| Crystal | Symmetry | System | Theory | Remark | Result |
|---|---|---|---|---|---|
| zinc-blende InAs | - | vanadium on the In site | HSE06 hybrid DFT | - | dNN(V–As) at q = 0 2.51 angstrom; V dopant offset from the lattice site at q = 0 0.08 angstrom |
| a-Al2O3 (7.2 OH/nm²) | - | reaction [C2H5O]* + Mo(PhEt)2 → [C2H5O]Mo(PhEt)* + PhEt (Mo(PhEt)2 = bis(ethylbenzene)molybdenum) at a full inhibitor layer of ethanol (bound by EtOH + OH* → C2H5O* + H2O; 5.4 per nm²), less one molecule per cell,, 1.11 nm² surface unit cell, gas-phase pressure of 10 Pa | transition-state theory on rev-vdW-DF2//r²SCAN+rVV10 | not checked against measurements; from a constrained structure, not a true saddle; one patch of a glass that a learned potential made; the slab has a lower form; the top may be a constrained point on the way into the layer; with estimated vibrations | log10 of the reaction probability per impingement at T = 250 °C -29.5 |
| amorphous oxide with a metal composition of In:Ga:Zn = 2:1:2 | - | Ga atom (neighbours O at 1.83, 1.84 and 1.86 Å; nearest metal In at 3.04 Å; 1.63 Å from the defect) with the most spin in its sphere at an O vacancy (charge +1; the missing O was bonded to 2 Ga and 1 Zn; nearest metals Ga at 1.6 Å, Ga at 1.9 Å, Zn at 2.1 Å, Zn at 3.0 Å and In at 3.2 Å) | HSE06 on r²SCAN geometries | not checked against measurements; a learned potential made the glass; this method's Ga and In couplings were 30 to 70% too small in two measured radicals; the isotropic part lacks core polarization; this form is never the stable one in HSE06 | ⁶⁹Ga Fermi-contact hyperfine constant 974 MHz; ⁶⁹Ga principal hyperfine coupling (smallest in magnitude) 917 MHz; intermediate-magnitude principal value of the ⁶⁹Ga hyperfine tensor 921 MHz; gallium-69 principal hyperfine parameter A of largest magnitude 1084 MHz |
| monoclinic HfO2(010) between TiN(001) electrodes with 3.7 more O per nm² | - | Ti atom (bonded to 2 O at 1.93 to 2.21 Å and 4 N at 2.02 to 2.25 Å; bonded to the added O; in the electrode's outer plane) at O on N's site (in the electrode's outer plane) in a stack | PBEsol ΔSCF on r²SCAN geometries | atoms' shifts narrowly missed their lab check; one small model of the interface | Ti 2p chemical shift relative to the same atom in the absence of the defect 0.02 eV; Ti 2p chemical shift due to initial-state effects, relative to the same atom in the defect-free system 0.09 eV; final-state term of ΔEB(Ti 2p) relative to the same atom in the defect-free model -0.07 eV |
| diamond cubic Si | Fd-3m, no. 227 | Cu_Si center, charge -2, spin 1/2, about Cs symmetry, nucleus: Cu with 4 Si at 2.27 to 2.31 Å, part of the defect, 2.31 Å from the atom with the most spin | r²SCAN on HSE06 geometries | - | net spin within the atom's Voronoi cell 0.211 electrons |
| α-quartz SiO2 | P3221 | C on O's site next to C on O's site, charge 0, atom: C with 1 C at 1.39 Å and 2 Si at 1.87 to 1.89 Å, part of the defect | PBEsol ΔSCF on r²SCAN geometries | such values missed their lab check | C 1s core-level binding energy shift relative to substitutional C on the Si site in charge state 0 -7.46 eV |
| polar orthorhombic (Pca21) ZrO2 with Sc on 6.25% of the cation sites and compensating vacancies on 1.56% of the O sites | - | Zr30Sc2O63 SQS (one configuration), (111) film strained biaxially by 0%, collective polarization reversal with role reversal of polar and spacer layers | r²SCAN+rVV10 | - | mean anion travel with respect to the cation sublattice 0.540 angstrom; path-averaged effective charge of an anion -1.97 e |
| In3AlAs4 | P-43m, no. 215 | W_i center, ordered alloy | DD-RSH-CAM | a lower state may be missing; this method missed its lab check on levels | no-phonon line energy for electron trapping by the defect in charge state +3 0.65 eV; Franck–Condon relaxation energy on electron trapping by the +3 charge state 0.30 eV; emission peak energy for radiative electron capture in charge state +3 0.35 eV; emission FWHM at 300 K for electron capture in charge state +3 0.29 eV |
| an isolated pair of neutral Se and Zr atoms | - | lowest electronic state found | scalar-relativistic r²SCAN | - | energy separation of the two lowest-lying electronic configurations found at an internuclear distance of 2.2 Å 0.09 eV |
| WF6 on the fluorinated (111) surface of bixbyite Y2O3 carrying 3.1 bridging F atoms per nm² | - | undissociated, 0.52 molecules/nm² | RPBE-D3//r²SCAN+rVV10 | not checked against measurements | adsorption energy (negative if bound) -1.60 eV |
| Sc-substituted wurtzite GaN (33.3% cation-site substitution) | - | (0001) film, -3% biaxial strain, one Ga32Sc16N48 SQS | r2SCAN meta-GGA | not checked against measurements | ε⊥(0) relative to c at fixed strain 10.27; κ33 (static, fixed strain) 11.79 |
| gaseous HfF3(NH3) | - | name: amminetrifluorohafnium | CCSD(T)//ωB97X-D3(BJ) | not checked against measurements | IP_vert 6.94 eV; IP_ad 5.84 eV; vertical electron affinity 0.67 eV; adiabatic electron affinity 0.84 eV; vertical detachment energy (VDE) of the anion 1.00 eV |
| parallel-plate capacitor of wurtzite-type Al0.67Sc0.33N(0001) with both Ir(111) plates grounded | - | 8-cation-layer monodomain film, zigzag-chain ordering of the minority cation, abrupt interfaces, face-centered cubic iridium strained to match | r²SCAN+rVV10 | not checked against measurements | normal component of the zero-field polarization for the geometry of the film's central layers, measured from the centrosymmetric layered hexagonal structure 108.8 μC cm⁻²; electric displacement field at the center of the film 110.1 μC cm⁻²; mid-film strain along the film normal, referenced to bulk with identical in-plane lattice constants 0.2 %; mean out-of-plane polar shift between the cation and anion sublattices in the bulk 0.50 angstrom |
| gas-phase reaction CoCl2(NCMe) → CoCl2 + MeCN | - | NCMe: acetonitrile | a collision-limit estimate on ωB97M-V//PBE0-D3(BJ) | not checked against measurements | common logarithm of an upper bound on the high-pressure-limit rate constant in s⁻¹ at 200 °C 7.1; common logarithm of an upper bound on the high-pressure-limit rate constant in s⁻¹ at 300 °C 8.6; common logarithm of an upper bound on the high-pressure-limit rate constant in s⁻¹ at 400 °C 9.6 |
| Mg/Ta co-substituted wurtzite AlN with cation-site fractions of 25% Mg and 12.5% Ta | - | -1% biaxially strained (0001) film, disorder represented by a single Al30Mg12Ta6N48 SQS, concerted polarization flip through the flat-layered hexagonal structure | DFT (PBEsol) | the same calculation in r2SCAN+rVV10 missed its lab check; real films switch at far lower fields | Ec,int from the path's maximum slope, forward direction 24.4 MV/cm; intrinsic coercive field from the maximum slope of the switching path, backward 22.9 MV/cm |
| ScRhGe | P-62m, no. 189 | relaxed using the r2SCAN functional | r²SCAN with spin–orbit coupling + Boltzmann transport with a constant relaxation time | the same calculation in r2SCAN missed its lab check on Hall coefficients for a constant mean free path; the mean Hall coefficient's sign depends on the scattering that is assumed; so anisotropic that a polycrystal's value can lie far from the mean | normal Hall coefficient at 295 K (low field along a, negative for n-type conduction) 4.39 ×10⁻¹⁰ m³/C; ordinary weak-field Hall coefficient at 295 K with the field along the c axis (negative for electron-like carriers) 0.998 ×10⁻¹⁰ m³/C; directionally averaged low-field Hall coefficient R0 at T = 295 K 3.26 ×10⁻¹⁰ m³/C |
| 180° polarization domain wall with (100) as its wall plane in ferroelectric tetragonal Pb0.833Ca0.167TiO3 | - | single random configuration of 180 sites | HSE06 on r²SCAN+rVV10 geometries | not checked against measurements; may not be converged with the cell's length | mean barrier for uniform one-step translation of the domain wall without kinks or nuclei 206 mJ/m² |
| rutile SnO2 | P42/mnm | B migration by the interstitial mechanism, path: the lowest for long-range travel along one line, charge +3 | DFT (PBEsol) | not checked against measurements | migration energy 0.98 eV; migration volume ΔVm = ∂Em/∂P 1.1 Å³; strain derivative of the migration barrier for biaxial strain in the (001) plane (tensile positive) -60 meV/%; min. dE_m/dε over orientations (uniaxial stress ∥ [100], tensile ε > 0) -45 meV/%; maximum strain derivative of the migration barrier over orientations, uniaxial stress along [100] (tensile strain positive) 21 meV/% |
| intact Si–O bond near the amorphous HfO2/amorphous SiO2 interface | - | 1.3 Å into the amorphous SiO2 from interface 1, total charge 0, reaction: Si-O + H2O → Si-OH + H-O | r²SCAN+rVV10 | one path at one site in one model; not checked against measurements | forward energy barrier 3.51 eV; Ea,rev 0.96 eV; ΔE = E_final − E_initial 2.55 eV |
| gas-phase ion-pair formation e⁻ + Zr(vinyl)(OMe)3 → Zr(vinyl)(OMe)2⁺ + OCH3⁻ + e⁻ | - | - | ωB97M-V//ωB97X-D3(BJ) | not checked against measurements | thermochemical threshold at 0 K 9.16 eV |
| monoclinic (P21/c) HfO2 with Zr on 50% of the cation sites, the dopants successively filling adjacent cation planes perpendicular to the polar phase's b axis | - | Hf16Zr16O64 cell at its equilibrium lattice parameters | DFT (PBEsol) | not checked against measurements | average ion-clamped dielectric constant ε∞ 5.13 |
| the gas-phase dissociation ZnCl2(NHMe2) → ZnCl(NHMe2) + Cl | - | - | ωB97M-V//ωB97X-D3(BJ) | not checked against measurements | energy required to break the bond at T = 0 K 4.69 eV |
| an isolated pair of neutral Cl and Te atoms | - | lowest electronic state found, relative to the separate atoms | scalar-relativistic r²SCAN | not checked against measurements | pair potential V(r) at r = 1.2 Å 71.11 eV; pair potential V(r) at r = 1.3 Å 46.98 eV; pair potential V(r) at r = 1.4 Å 30.09 eV; pair potential V(r) at r = 1.5 Å 18.48 eV; pair potential V(r) at r = 1.6 Å 10.62 eV; pair potential V(r) at r = 1.8 Å 1.976 eV |
| PF2 adsorbate on RuAl(100), Al-terminated | - | - | rev-vdW-DF2 | some starts fell apart, so it may be short-lived | shortest P-Al distance (adsorbate P, surface Al) 2.41 angstrom; length of the F–P bond in the adsorbed state 1.63 angstrom |
| gas-phase reaction Sc(Me-amd)3 → ScH(Me-amd)2 + CH3NC(CH3)NCH2 | - | Me-amd: N,N'-dimethylacetamidinate | rev-vdW-DF2//PBE0-D3(BJ) | not checked against measurements | ΔH_298K of reaction 301.8 kJ/mol |
| monoclinic ZrO2 | P21/c | Cl on O's site next to N on O's site, in its lowest form at each charge | DD-r²SCAN | not checked against measurements | lowest eigenvalue of the elastic dipole tensor in charge state 0 (positive for lattice expansion) -0.6 eV; middle principal value of the elastic dipole tensor Pij at q = 0 (positive = expands the crystal) 7.5 eV; highest principal component of the elastic dipole tensor, P_max (charge state 0, positive for expansion of the host) 23.2 eV |
| adsorbed NF3 on the clean p(2×2)-reconstructed Si0.5Ge0.5(100) surface with buckled dimers | - | undissociated, 0.82 molecules/nm² | r²SCAN+rVV10 | one random arrangement of the alloy; at best metastable, as a reacted form is lower in r2SCAN+rVV10 | E_def,surf 0.04 eV; deformation energy of the adsorbate 0.02 eV; interaction energy of the strained adsorbate and surface in the distortion/interaction analysis -0.35 eV; nonlocal dispersion contribution to the adsorption energy -0.18 eV; ΔZPVE upon adsorption 0.03 eV; maximum harmonic frequency of the adsorbate 978 cm⁻¹ |
| interstitial O in non-crystalline In-Zn oxide of metal ratio In:Zn = 1:3 | - | at a site where it rests at charge 0 as a peroxide ion, with O bonded to Zn at 2.00 Å, Zn at 2.08 Å, Zn at 2.22 Å, and O bonded to Zn at 2.04 Å, In at 2.13 Å, Zn at 2.13 Å | DD-PBE0 | a learned potential made the glass; not checked against measurements, and a related check on crystals missed; a single hole may be bound too weakly; one site in one model; a lower form of another sort isn't counted | U_eff -0.48 eV |
| Ta(CH3)3Cl* → Ta(CH3)2Cl* + CH3* on Al-terminated Al3Ta(110) | - | - | optB88-vdW//rev-vdW-DF2 | this method puts whole depositions too far uphill | reaction energy at infinite separation of the adsorbed species 0.14 eV |
| polar orthorhombic (Pca21) ZrO2 with Ce on 6.25% of the cation sites, with the dopants filling adjacent cation planes in turn, normal to the polar phase's c axis | - | stress-free, Zr30Ce2O64 cell, uniform polarization reversal with oxygen crossing the cation planes, through Pbcm | DFT-LDA | not checked against measurements | ΔEsw (switching barrier) 129.3 meV per formula unit; energy of the switched state relative to the initial state, with the dopant sites unchanged -0.1 meV per formula unit; spontaneous polarisation along c, taken as half the switched charge 68.4 μC cm⁻² |
| HfO2 (polar orthorhombic, No. 29) doped with Y and Nb on 12.5% and 12.5% of the cation sites respectively | - | unstressed, a single quasi-random Hf24Y4Nb4O64 supercell, uniform P reversal in which polar and spacer layers trade places | HSE06 on r²SCAN+rVV10 geometries | not checked against measurements; may be too low, as this method's own top may lie elsewhere; another path to the same state is lower | ΔEsw (switching barrier) 24.6 meV per formula unit |
| a free-standing (112) film of 8 cation layers cut from tetragonal (P42/nmc) HfO2 | - | indexed on a 3.6 × 3.6 × 5.2 Å cell, with 3 × (O replaced by 2 F) on each face per 36 Å² cell | r²SCAN+rVV10 | not checked against measurements; the film left that phase as it relaxed, and what it became depends on the search | half the slab's total excess 2D stress along the 5.04 Å lattice vector (tensile positive) 1.07 N/m; excess stress per surface transverse to the 5.04 Å cell edge (positive values tensile) -0.12 N/m; abs. excess shear stress (per face, along the 5.04 Å cell axis) 0.03 N/m |